wurtzite GaN with In on 16.7% of the cation sites, (0001) film at +1% biaxial strain, one quasi-random Ga40In8N48 cell, single domain by r2SCAN+rVV10 (remark: not checked against measurements) -> piezoelectric constant e33 1.02 C/m², piezoelectric constant e31 -0.39 C/m², piezoelectric constant e15 -0.29 C/m², piezoelectric constant e31,f of a clamped film -0.67 C/m²
wurtzite GaN alloyed with Mg and Si at 8.33% and 8.33% of the cation sites, respectively, (0001) monodomain film, in-plane biaxial strain -2%, a single quasi-random Ga₄₀Mg₄Si₄N₄₈ configuration by r2SCAN+rVV10 (remark: not checked against measurements) -> piezoelectric constant e33 0.57 C/m², piezoelectric constant e31 -0.64 C/m², piezoelectric constant e15 -0.43 C/m², piezoelectric constant e31,f of a clamped film -0.78 C/m²
wurtzite AlN with Zn on 8.33% of the cation sites and Hf on 8.33% of the cation sites, (0001) film at +3% biaxial strain, one quasi-random Al40Zn4Hf4N48 cell, single domain by DFT (PBEsol) (remark: not checked against measurements) -> piezoelectric constant e33 2.70 C/m², piezoelectric constant e31 -0.54 C/m², piezoelectric constant e15 -0.14 C/m², piezoelectric constant e31,f of a clamped film -1.96 C/m²
wurtzite GaN alloyed with Mg and Hf at 4.17% and 4.17% of the cation sites, respectively, fully relaxed, single Ga₄₄Mg₂Hf₂N₄₈ SQS, single domain by HSE06 hybrid DFT (remark: not checked against measurements) -> piezoelectric constant e33 0.92 C/m², piezoelectric constant e31 -0.43 C/m², piezoelectric constant e15 -0.29 C/m², piezoelectric constant e31,f of a clamped film -0.69 C/m²
w-AlN:Lu with Lu at 16.7% of cation sites, (0001) monodomain film, in-plane biaxial strain -2%, a single quasi-random Al₄₀Lu₈N₄₈ configuration by DFT-LDA (remark: not checked against measurements) -> piezoelectric constant e33 1.47 C/m², piezoelectric constant e31 -0.78 C/m², piezoelectric constant e15 -0.50 C/m², piezoelectric constant e31,f of a clamped film -1.38 C/m²
wurtzite AlN alloyed with Ca and V at 4.17% and 2.08% of the cation sites, respectively, fully relaxed, single Al₄₅Ca₂VN₄₈ SQS, single domain by HSE06 hybrid DFT (remark: not checked against measurements) -> piezoelectric constant e33 1.55 C/m², piezoelectric constant e31 -0.57 C/m², piezoelectric constant e15 -0.31 C/m², piezoelectric constant e31,f of a clamped film -1.08 C/m²
w-GaN:Lu with Lu at 33.3% of cation sites, (0001) monodomain film, in-plane biaxial strain +3%, a single quasi-random Ga₃₂Lu₁₆N₄₈ configuration by r2SCAN+rVV10 (remark: not checked against measurements) -> piezoelectric constant e33 2.52 C/m², piezoelectric constant e31 -0.48 C/m², piezoelectric constant e15 -0.12 C/m², piezoelectric constant e31,f of a clamped film -1.93 C/m²
w-GaN:Sc with Sc at 16.7% of cation sites, (0001) monodomain film, in-plane biaxial strain +1%, a single quasi-random Ga₄₀Sc₈N₄₈ configuration by DFT-LDA (remark: not checked against measurements) -> piezoelectric constant e33 1.49 C/m², piezoelectric constant e31 -0.45 C/m², piezoelectric constant e15 -0.25 C/m², piezoelectric constant e31,f of a clamped film -1.04 C/m²
wurtzite GaN with B on 16.7% of the cation sites, (0001) film at 0% biaxial strain, one quasi-random Ga40B8N48 cell, single domain by r2SCAN+rVV10 (remark: not checked against measurements; functionals disagree widely) -> piezoelectric constant e33 -0.02 C/m²
wurtzite Al₀.₇₅Sc₀.₂₅N alloyed with Ca and Zr at 8.33% and 8.33% of the cation sites, respectively, fully relaxed, single Al₂₈Sc₁₂Zr₄Ca₄N₄₈ SQS, single domain by r2SCAN meta-GGA (remark: not checked against measurements) -> piezoelectric constant e33 2.53 C/m², piezoelectric constant e31 -0.70 C/m², piezoelectric constant e15 -0.26 C/m², piezoelectric constant e31,f of a clamped film -2.37 C/m²
Ce-alloyed polar Pca2₁ Hf₀.₅Zr₀.₅O₂ with Ce on 12.5% of cation sites, (001) film, -2% biaxial strain, Hf₁₄Zr₁₄Ce₄O₆₄ SQS cell, single domain, axis 1 = long axis, axis 3 ∥ P (fluorite reference) by r2SCAN+rVV10 (remark: not checked against measurements) -> piezoelectric constant e33 -0.97 C/m², piezoelectric constant e31 -0.67 C/m², piezoelectric constant e32 -1.57 C/m², piezoelectric constant e15 0.04 C/m², piezoelectric constant e24 0.80 C/m²
La-substituted polar orthorhombic ZrO₂ with La on 12.5% of cation sites and 3.12% of the O sites vacant to compensate it, (001) film, +2% biaxial strain, Zr₂₈La₄O₆₂ SQS cell, single domain, axis 1 = long axis, axis 3 ∥ P (fluorite reference) by r2SCAN meta-GGA (remark: not checked against measurements; the polar phase is strongly distorted) -> piezoelectric constant e33 -0.54 C/m², piezoelectric constant e31 -1.82 C/m², piezoelectric constant e32 -1.64 C/m², piezoelectric constant e15 -0.11 C/m², piezoelectric constant e24 0.84 C/m²
w-GaN:Sc with Sc at 20.8% of cation sites, fully relaxed, single Ga₃₈Sc₁₀N₄₈ SQS, single domain by r2SCAN meta-GGA (remark: not checked against measurements) -> piezoelectric constant e33 1.24 C/m², piezoelectric constant e31 -0.47 C/m², piezoelectric constant e15 -0.27 C/m², piezoelectric constant e31,f of a clamped film -0.95 C/m²
wurtzite Al₀.₇₅Sc₀.₂₅N alloyed with Zn and Zr at 8.33% and 8.33% of the cation sites, respectively, fully relaxed, single Al₂₈Sc₁₂Zr₄Zn₄N₄₈ SQS, single domain by DFT (PBEsol) (remark: not checked against measurements) -> piezoelectric constant e33 2.83 C/m², piezoelectric constant e31 -0.75 C/m², piezoelectric constant e15 -0.28 C/m², piezoelectric constant e31,f of a clamped film -2.80 C/m²
Gd-substituted polar orthorhombic Hf₀.₂₅Zr₀.₇₅O₂ with Gd on 12.5% of cation sites and 3.12% of the O sites vacant to compensate it, zero external stress, one Zr₂₁Hf₇Gd₄O₆₂ SQS supercell, one domain, index 1 for the long axis and 3 for the polar axis, pointing along P relative to fluorite by DFT (PBEsol) (remark: not checked against measurements; the polar phase is strongly distorted; a more distorted form of the stress-free polar phase is lower; linear only in small strains; functionals disagree widely) -> piezoelectric constant e33 -0.79 C/m²
wurtzite AlN alloyed with Ca and Zr at 16.7% and 16.7% of the cation sites, respectively, (0001) monodomain film, in-plane biaxial strain -2%, a single quasi-random Al₃₂Ca₈Zr₈N₄₈ configuration by DFT-LDA (remark: not checked against measurements) -> piezoelectric constant e33 1.56 C/m², piezoelectric constant e31 -0.89 C/m², piezoelectric constant e15 -0.54 C/m², piezoelectric constant e31,f of a clamped film -1.70 C/m²
wurtzite Ga0.75Sc0.25N with Y on 12.5% of the cation sites, stress-free, one quasi-random Ga30Sc12Y6N48 cell, single domain by HSE06 hybrid DFT (remark: not checked against measurements) -> piezoelectric constant e33 2.15 C/m², piezoelectric constant e31 -0.60 C/m², piezoelectric constant e15 -0.24 C/m², piezoelectric constant e31,f of a clamped film -1.88 C/m²
wurtzite AlN alloyed with Sr and Hf at 4.17% and 4.17% of the cation sites, respectively, fully relaxed, single Al₄₄Sr₂Hf₂N₄₈ SQS, single domain by r2SCAN meta-GGA (remark: not checked against measurements) -> piezoelectric constant e33 1.65 C/m², piezoelectric constant e31 -0.56 C/m², piezoelectric constant e15 -0.34 C/m², piezoelectric constant e31,f of a clamped film -1.13 C/m²
wurtzite AlN alloyed with Sr and Ti at 12.5% and 12.5% of the cation sites, respectively, fully relaxed, single Al₃₆Sr₆Ti₆N₄₈ SQS, single domain by DFT (PBEsol) (remark: not checked against measurements) -> piezoelectric constant e33 1.37 C/m², piezoelectric constant e31 -0.48 C/m², piezoelectric constant e15 -0.35 C/m², piezoelectric constant e31,f of a clamped film -1.04 C/m²
wurtzite GaN with Y on 33.3% of the cation sites, (0001) film at -1% biaxial strain, one quasi-random Ga32Y16N48 cell, single domain by r2SCAN+rVV10 (remark: not checked against measurements) -> piezoelectric constant e33 1.63 C/m², piezoelectric constant e31 -0.76 C/m², piezoelectric constant e15 -0.48 C/m², piezoelectric constant e31,f of a clamped film -1.64 C/m²
polar orthorhombic (Pca21) ZrO2 with Ge on 12.5% of the cation sites, with the dopants clustered on neighbouring sites, stress-free, Zr28Ge4O64 cell, single domain, axis 1 the long one and 3 along the polarization as counted from fluorite by r2SCAN meta-GGA (remark: not checked against measurements) -> piezoelectric constant e33 -1.87 C/m², piezoelectric constant e31 -2.12 C/m², piezoelectric constant e32 -1.76 C/m², piezoelectric constant e15 -0.43 C/m², piezoelectric constant e24 0.65 C/m²
polar orthorhombic (Pca21) HfO2 with Ga on 18.8% of the cation sites and compensating vacancies on 4.69% of the O sites, stress-free, one quasi-random Hf26Ga6O61 cell, single domain, axis 1 the long one and 3 along the polarization as counted from fluorite by HSE06 hybrid DFT (remark: not checked against measurements) -> piezoelectric constant e33 -1.57 C/m², piezoelectric constant e31 -1.60 C/m², piezoelectric constant e32 -1.13 C/m², piezoelectric constant e15 -0.25 C/m², piezoelectric constant e24 0.27 C/m²
wurtzite AlN alloyed with Zn and Ti at 8.33% and 8.33% of the cation sites, respectively, (0001) monodomain film, in-plane biaxial strain 0%, a single quasi-random Al₄₀Zn₄Ti₄N₄₈ configuration by r2SCAN+rVV10 (remark: not checked against measurements) -> piezoelectric constant e33 1.74 C/m², piezoelectric constant e31 -0.59 C/m², piezoelectric constant e15 -0.27 C/m², piezoelectric constant e31,f of a clamped film -1.20 C/m²
w-Al₀.₇₅Sc₀.₂₅N:La with La at 4.17% of cation sites, fully relaxed, single Al₃₄Sc₁₂La₂N₄₈ SQS, single domain by DFT-LDA (remark: not checked against measurements) -> piezoelectric constant e33 2.30 C/m², piezoelectric constant e31 -0.74 C/m², piezoelectric constant e15 -0.41 C/m², piezoelectric constant e31,f of a clamped film -2.01 C/m²
w-Al₀.₇₅Sc₀.₂₅N:Y with Y at 12.5% of cation sites, fully relaxed, single Al₃₀Sc₁₂Y₆N₄₈ SQS, single domain by DFT (PBEsol) (remark: not checked against measurements) -> piezoelectric constant e33 2.75 C/m², piezoelectric constant e31 -0.79 C/m², piezoelectric constant e15 -0.28 C/m², piezoelectric constant e31,f of a clamped film -2.69 C/m²
polar orthorhombic (Pca21) Hf0.5Zr0.5O2 with Sc on 6.25% of the cation sites and compensating vacancies on 1.56% of the O sites, (001) film at -3% biaxial strain, one quasi-random Hf15Zr15Sc2O63 cell, single domain, axis 1 the long one and 3 along the polarization as counted from fluorite by DFT (PBEsol) (remark: not checked against measurements; functionals disagree widely) -> piezoelectric constant e33 -0.28 C/m²
polar orthorhombic (Pca21) HfO2 with Si on 6.25% of the cation sites, (001) film at 0% biaxial strain, one quasi-random Hf30Si2O64 cell, single domain, axis 1 the long one and 3 along the polarization as counted from fluorite by r2SCAN meta-GGA (remark: not checked against measurements) -> piezoelectric constant e33 -2.05 C/m², piezoelectric constant e31 -2.97 C/m², piezoelectric constant e32 -1.61 C/m², piezoelectric constant e15 -0.71 C/m², piezoelectric constant e24 0.60 C/m²
wurtzite AlN with Ga on 8.33% of the cation sites and Y on 8.33% of the cation sites, stress-free, one quasi-random Al40Ga4Y4N48 cell, single domain by DFT-LDA (remark: not checked against measurements) -> piezoelectric constant e33 1.70 C/m², piezoelectric constant e31 -0.66 C/m², piezoelectric constant e15 -0.41 C/m², piezoelectric constant e31,f of a clamped film -1.28 C/m²
Mg-substituted polar orthorhombic Hf₀.₅Zr₀.₅O₂ with Mg on 3.12% of cation sites and 1.56% of the O sites vacant to compensate it, (001) film, +3% biaxial strain, Zr₁₆Hf₁₅MgO₆₃ SQS cell, single domain, axis 1 = long axis, axis 3 ∥ P (fluorite reference) by r2SCAN+rVV10 (remark: not checked against measurements) -> piezoelectric constant e33 -2.36 C/m², piezoelectric constant e31 -3.82 C/m², piezoelectric constant e32 -2.27 C/m², piezoelectric constant e15 -0.71 C/m², piezoelectric constant e24 0.34 C/m²
polar orthorhombic (Pca21) HfO2 with Eu on 12.5% of the cation sites and compensating vacancies on 3.12% of the O sites, stress-free, one quasi-random Hf28Eu4O62 cell, single domain, axis 1 the long one and 3 along the polarization as counted from fluorite by r2SCAN meta-GGA (remark: not checked against measurements) -> piezoelectric constant e33 -0.83 C/m², piezoelectric constant e31 -0.79 C/m², piezoelectric constant e32 -1.12 C/m², piezoelectric constant e15 0.05 C/m², piezoelectric constant e24 0.62 C/m²
wurtzite GaN with Si on 12.5% of the cation sites and compensating vacancies on 4.17% of the cation sites, stress-free, one quasi-random Ga40Si6N48 cell, single domain by DFT (PBEsol) (remark: not checked against measurements) -> piezoelectric constant e33 0.80 C/m², piezoelectric constant e31 -0.39 C/m², piezoelectric constant e15 -0.29 C/m², piezoelectric constant e31,f of a clamped film -0.58 C/m²
Ca-substituted polar orthorhombic HfO₂ with Ca on 3.12% of cation sites and 1.56% of the O sites vacant to compensate it, (111) film, -1% biaxial strain, Hf₃₁CaO₆₃ SQS cell, single domain, axis 1 = long axis, axis 3 ∥ P (fluorite reference) by r2SCAN meta-GGA (remark: not checked against measurements) -> piezoelectric constant e33 -1.28 C/m², piezoelectric constant e31 -1.37 C/m², piezoelectric constant e32 -1.43 C/m², piezoelectric constant e15 -0.20 C/m², piezoelectric constant e24 0.59 C/m²